DFT results

Q: What does DFT (r2SCAN) give for a P(Cu)⁰ center in Zr₄CuP (P4/mcc) (24-atom cell, from the pure elements)?
A: The energy of formation is -3.45 eV.

Q: What does DFT (r2SCAN) give for HfRhCuAl (F-43m)?
A: The average volume per atom is 15.1 A^3/atom.

Q: What does hybrid DFT (HSE06) give for Hf₁₂TeS₃ (P1)?
A: The D(E) averaged from about 0.4 eV below to about 0.4 eV above EF is 0.469 states/eV per atom and the formation energy referenced to the I4̄ phases of Hf₃Te and Hf₃S is 21.91 meV/atom.

Q: What does r²SCAN+SOC give for the (100) surface of Sr₂Pd₂Ga (C2/c) (9.8 Å film)?
A: The work function is 2.65 eV.

Q: What does DFT (r2SCAN) give for Ti2Al (P63/mmc)?
A: The formation energy is -0.35 eV/atom.

Task: estimate the HSE06+D3(BJ) result for a Nb(Ga) center in hexagonal GaTe (P6₃/mmc) (1 in 16) (remark: doubtful: a missing or small moment may come from starting with too little spin, or none).
Answer: ΔE_sub 3.21 eV

Q: What does DFT (PBEsol) give for the (010) surface of V₅Cu (Cmmm) (6.0 Å film)?
A: The E_surf is 3.20 J/m².

Q: What does DFT (PBEsol) give for a V(Sn)⁰ center (site 1 of 4) in Sn₂Si₃ (Cm) (30-atom cell) (remark: doubtful: a label or description may not fit the structure that was computed)?
A: The D(E) averaged from about 0.4 eV below to about 0.4 eV above EF is 0.162 states/eV per atom.

Task: estimate the PET-OMat-S (machine-learned potential) result for AuAgSn2 (P21/m).
Answer: formation energy -0.08 eV/atom

Q: What does hybrid DFT (HSE06) give for the (010) surface of Ta3W2Mo (Cmmm) (20.3 Å film)?
A: The work function is 4.86 eV.

Task: estimate the hybrid DFT (HSE06) result for Te substituting for Cu in SrCu2O2 (I41/amd) (1 in 12) (remark: doubtful: a missing or small moment may come from starting with too little spin, or none).
Answer: theoretical largest gap near EF 1.825 eV, theoretical electronic gap between occupied and empty levels 0.000 eV, total spin moment per cell 0.000 μ_B and largest local magnetic moment (spin contribution) 0.000 μ_B
Experiment gives undoped SrCu2O2 (I41/amd) a band gap of 3.3 eV (298 K).

Task: estimate the DFT (r2SCAN) result for RhNiAl2 (P4/mmm).
Answer: D(E) averaged from about 0.4 eV below to about 0.4 eV above EF 0.473 states/eV per atom